Calculated properties

crystal  symmetry  system  method  result
monoclinic Mg2Sn2GeO8  C2/m, #12  Ga-for-Sn substitution, 1 in 4  DFT-PBEsol  ΔE_sub 1.18 eV
monoclinic Nb3Ta2N5  Cm, #8  -  AM05  density of states within about 0.4 eV of the Fermi energy 0.135 states/eV per atom
triclinic Cu3Ag3O2  P1, #1  -  MACE-MPA-0 (machine-learned potential)  G_Hill 26.80 GPa; isotropic Young's modulus in the Voigt–Reuss–Hill (VRH) scheme 73.91 GPa; highest Gamma-point phonon wavenumber of the calculated cell 431.9 1/cm; mixing energy relative to Ag3O and Cu3O in the P-31m structure 17.99 meV/atom; Poisson's ratio ν_H in the Hill approximation 0.379; aggregate compressional wave velocity V_P 4.033 km s⁻¹
tetragonal Y12In3Al  P4/mmm, #123  Tl-for-In substitution (site 2 of 2), 1 in 6  HISS  density of states within about 0.4 eV of the Fermi energy 1.110 states/eV per atom